Simulation summary

We ran r²SCAN on N on As's site at the perfect screw dislocation in GaAs [F-43m] (Burgers vector 1/2⟨110⟩, line along ⟨110⟩, core structure: glide set, reconstructed with a double period, one defect per 16.0 Å of line) and found that its distance between N and its closest neighboring atom at the core, charge 0 is 1.84 Å, its q_Löwdin(N) at the dislocation core, defect charge q = 0 is -0.79 e, its distance of the lowest-energy site from the dislocation core centre, charge state 0 is 0.9 Å and its excess Voronoi cell volume in the defect-free core at its preferred segregation site (charge state 0) is 5.6 %.

We ran r²SCAN on interstitial N at the 90° Shockley partial in C [Fd-3m] (Burgers vector 1/6⟨112⟩, line along ⟨110⟩, glide plane (111), core structure: glide set, with the double-period reconstruction, one defect per 10.1 Å of line) and found that its distance between N and its closest neighboring atom at the core, charge +1 is 1.41 Å, its q_Löwdin(N) at the dislocation core, defect charge q = +1 is -0.23 e, its distance of the lowest-energy site from the dislocation core centre, charge state +1 is 0.7 Å and its excess Voronoi cell volume in the defect-free core at its preferred segregation site (charge state +1) is 3.0 %.